Calculated properties

r²SCAN run on NdNiO3 (Pnma), (001) surface finished: specific surface energy = 1.5 J/m^2
r²SCAN+rVV10 run on PN9S (No. 14) finished: STH level depth = 1.53 eV, self-trapped hole (STH) binding energy = 0.594 eV
HSE06 run on K2BaSnTe4 (No. 121) finished: calculated energy band gap = 1.7 eV
r²SCAN run on Ti7V16SiO56 (No. 148) finished: V/N = 15 Å³/atom
HSE06 with spin-orbit coupling where it matters, over all directions run on Sn8O8(TeO4)(SO4)7 (No. 5), carriers: electrons finished: electron effective mass m* = 0.94 m_e
r²SCAN run on Ta2Nb (No. 164), (11-20) facet finished: workfunction = 4.8 eV
r²SCAN run on Hf3Zr6O (No. 36), interstitial B atom (B_{i}) finished: B binding energy (one added atom) = 0.64 eV, effective volume of one added boron atom = 9.3 Å3, change in total magnetization of the cell upon insertion of one B atom = 0.00 Bohr magnetons
r²SCAN+rVV10 run on sulvanite-type Cu3VTe4 (No. 215) finished: V/N = 25 Å³/atom
r²SCAN run on PrMn2GeSi (I4mm) (remark: 4f moments left out) finished: maximum local magnetic moment = 3.58 Bohr magnetons, magnetization = 0.00 T, unsigned degree of spin polarisation at EF = 0.00 %, magnetic energy difference ΔE = E_other − EFM (lowest-energy other order) = -87 meV per magnetic atom
r²SCAN+rVV10 run on Cd2SnGeP4 (No. 82) finished: ρ = 4.73 g/cm^3, energy above the lowest-energy combination of other phases = 4 meV atom⁻¹, cohesive energy Ec = 3.20 eV atom⁻¹
LDA run on Y5Zr3N8 (R-3m) finished: formation energy from the elements = -2.1 eV atom⁻¹
r²SCAN+rVV10 run on Ag8CrSb7S8 (No. 1) finished: G = 11 GPa, modulus of elasticity = 29 GPa